## Al6AsP5 (space group P3m1)
DFT-PBEsol results
remark: without LO-TO splitting
top zone-centre optical mode: 472 cm⁻¹

## Co2RuSi2 (space group I4/mmm), -1% biaxial strain in the (001) plane
DFT-HSE06 results
remark: without LO-TO splitting
top zone-centre optical mode: 549 cm⁻¹

## SrZnCu2As2 (space group P-3m1)
DFT-PBEsol results
remark: without LO-TO splitting
top zone-centre optical mode: 185 cm⁻¹

## LiMg3O4Rb (space group Cm), on the lattice of RbLiCd3O4
DFT-PBEsol results
remark: without LO-TO splitting
top zone-centre optical mode: 521 cm⁻¹